First-principles data

Calculations on Mo2C (Pnnm) with r2SCAN yield an avg. Bader charge (Mo) of 0.79 e and an avg. Bader charge (C) of -1.58 e.
With r2SCAN, we obtain for Sr2PtAuIn4 (Amm2) an avg. Bader charge (Sr) of 1.37 e, an avg. Bader charge (Pt) of -1.50 e, an avg. Bader charge (Au) of -1.33 e and an avg. Bader charge (In) of 0.02 e.
With r2SCAN, we obtain for AcPd2F8 (Immm) an avg. Bader charge (Pd) of 1.40 e, an avg. Bader charge (Ac) of 2.53 e and an avg. Bader charge (F) of -0.66 e.
Calculations on C4H8N2O5 (P2_1/c) with r²SCAN+rVV10 yield an avg. Bader charge (C) of 1.26 e, an avg. Bader charge (H) of 0.49 e, an avg. Bader charge (O) of -1.25 e and an avg. Bader charge (N) of -1.36 e.
With r2SCAN, we obtain for V2FePt3 (Cmmm) an avg. Bader charge (V) of 1.18 e, an avg. Bader charge (Fe) of 0.59 e and an avg. Bader charge (Pt) of -0.98 e.
Calculations on Ag6AuGa (P4/mmm) with r2SCAN yield an avg. Bader charge (Ag) of 0.02 e, an avg. Bader charge (Au) of -0.38 e and an avg. Bader charge (Ga) of 0.27 e.
With r2SCAN, we obtain for Sc2O3 (R-3) an avg. Bader charge (Sc) of 2.08 e and an avg. Bader charge (O) of -1.39 e.
With r²SCAN+rVV10, we obtain for CsAlThTe4 (P2_1/m) an avg. Bader charge (Cs) of 0.80 e, an avg. Bader charge (Al) of 2.01 e, an avg. Bader charge (Th) of 2.06 e and an avg. Bader charge (Te) of -1.22 e.